Q: What does PET-OMat-S (machine-learned potential) give for MnV₂ (P3̄m1) (remark: without LO-TO splitting)?
A: The highest zone-center phonon is 308 cm⁻¹.

Q: What does GFN1-xTB (tight binding) give for Ga2Al3BAs6 (Cm) (remark: without LO-TO splitting)?
A: The highest zone-center phonon is 504 cm⁻¹.

Q: What does PET-OMat-S (machine-learned potential) give for Au₅ZnP (P4/mmm) (remark: without LO-TO splitting)?
A: The highest zone-center phonon is 186 cm⁻¹.

Task: estimate the MACE-MPA-0 (machine-learned potential) result for IrAsO₄ (C2/c) (remark: without LO-TO splitting).
Answer: highest zone-center phonon 689 cm⁻¹